Computed values

## Zr3Nb3Ir2 [Pmm2]
DFT-r2SCAN results
heat of formation: -0.47 eV atom⁻¹

## SrHg2Ge2 [I4/mmm, #139]
PET-OMAD-S (machine-learned potential) results
heat of formation: -0.29 eV atom⁻¹